DD-PBE0 on HSE06 geometries gives Ru_Sn in cassiterite (O2Sn) (charge +1, spin 3/2, about D2h symmetry, nucleus: Sn with 6 O at 2.04 to 2.12 Å, 3.2 Å from the atom with the most spin, mean of 2 alike) (remark: the isotropic part lacks core polarization) an isotropic ¹¹⁹Sn hyperfine coupling a of -131 MHz and an axial ¹¹⁹Sn hyperfine coupling b (A∥ = a + 2b) of -6.06 MHz.